Formula; Symmetry; System; Theory; Remark; Energy of substitution [eV]
BaAl2O4; P6322; Zr substituting for Al, 1 in 12; MACE-MPA-0+D3(BJ) (machine-learned potential); -; 0.46
SrHfCu₄Al₂; P6̄m2; substitutional zinc on the copper site (7-fold site), 1 in 16; DFT-r2SCAN; -; -0.10
infinite-layer SrCuO₂; P4/mmm; substitutional calcium on the strontium site, 1 in 8; DFT-HSE06; -; -0.16
SrMg₂AuGa; I4mm; substitutional calcium on the magnesium site, 1 in 10; DFT-r2SCAN; -; 0.17
DyAu2In; Fm-3m; Lu substituting for Dy, 1 in 8; MACE-MPA-0 (machine-learned potential); -; 0.07
Y₄SbAsSe₂; P2/m; substitutional tungsten on the antimony site, 1 in 4; DFT-r2SCAN; -; 6.30
AlB₃N₄; P4̄3m; substitutional silicon on the boron site, 1 in 12; DFT-r2SCAN; -; 2.80
GdOs₂Si₂; I4/mmm; substitutional cobalt on the osmium site, 1 in 10; DFT-PBEsol; -; -0.36
La₂Pd₄AgSi₃; P4̄m2; substitutional gold on the palladium site (site 2 of 3), 1 in 16; AM05; doubtful: it includes the strain energy of another functional's geometry; 0.60
HgS; P42/mnm; In substituting for Hg, 1 in 16; optB86b-vdW; doubtful: it includes the strain energy of another functional's geometry; -0.86
In₅P₂As₃; F222; substitutional selenium on the arsenic site (site 2 of 2), 1 in 9; DFT-PBEsol; -; 0.08
AlB2-type yttrium disilicide; -; substitutional iridium on the silicon site, 1 in 24; DFT-HSE06; doubtful: it includes the strain energy of another functional's geometry; -3.36
Nb₃S; C2; substitutional selenium on the sulfur site, 1 in 8; r²SCAN+D3(BJ); -; 1.09
Pb₃SnS₄; Amm2; substitutional arsenic on the sulfur site (next to 3 Pb and 2 Sn), 1 in 12; DFT (LDA); doubtful: it includes the strain energy of another functional's geometry; 2.05
alpha-tellurium dioxide; P4₁2₁2; substitutional calcium on the tellurium site, 1 in 8; MS2; doubtful: it includes the strain energy of another functional's geometry; -3.60
Ca₂Rh₃P; R3̄m; substitutional palladium on the rhodium site, 1 in 12; DFT (LDA); doubtful: it includes the strain energy of another functional's geometry; -0.24
NaBa₃Ru₂O₉; P3̄m1; substitutional calcium on the barium site (site 1 of 2), 1 in 6; PET-OMAD-S (machine-learned potential); -; 0.48
Mn2Co4AlGe; R-3m; Cd substituting for Mn, 1 in 8; DFT-r2SCAN; -; 2.52
TlPbBr₃; Cmcm; substitutional sulfur on the bromine site (2-fold site), 1 in 18; DFT-HSE06; -; 2.33
Ga3AlAs4; P-4m2; Se substituting for As (next to 2 Al and 2 Ga), 1 in 16; PET-MAD-S 1.6+D3(BJ) (machine-learned potential); -; -0.25
ZrNi₂Si₂; I4/mmm; substitutional antimony on the silicon site, 1 in 10; DFT-HSE06; -; 1.43
MgLa2CBi; P4/mmm; Cd substituting for Mg, 1 in 6; DFT-HSE06; -; 0.43
PdAu4In2; Cmmm; Ag substituting for In, 1 in 8; r²SCAN+SOC; doubtful: it includes the strain energy of another functional's geometry; 0.59
Mg2Cd4Se3Te3; Cm; Zn substituting for Mg (next to 3 Se and 1 Te), 1 in 6; DFT-PBEsol; -; 1.27
W₃MoS₆Se₂; Imm2; substitutional chlorine on the selenium site, 1 in 4; r²SCAN+D3(BJ); -; 0.96
SrCa₈Sb₆; R3̄; substitutional tin on the antimony site, 1 in 12; DFT-PBEsol; -; 1.45
HfPd₅Al; P4/mmm; substitutional gold on the palladium site (12-fold site), 1 in 20; DFT-r2SCAN; -; 0.34
fct CoPt; -; substitutional silver on the cobalt site, 1 in 16; DFT-PBEsol; -; 0.80
Pd₂Si (palladium silicide); P31m; substitutional calcium on the palladium site (4-fold site), 1 in 18; DFT-r2SCAN; -; 1.81
Sc₈As₃SeS₄; R3̄m; substitutional phosphorus on the arsenic site, 1 in 6; r²SCAN+SOC; doubtful: it includes the strain energy of another functional's geometry; -0.35
Sr₂SnO₂S₂; C2/m; substitutional bromine on the sulfur site, 1 in 8; SevenNet-l3i5 (machine-learned potential); -; -0.29
VRh₃Ga₂; P4/mmm; substitutional indium on the gallium site, 1 in 8; MACE-MPA-0 (machine-learned potential); -; 0.98